At the AM05 level, Pb3Ag2Zn2P4 (P-3m1) shows a density of states N(E) averaged over approximately EF ± 0.4 eV of 0.178 states/eV per atom.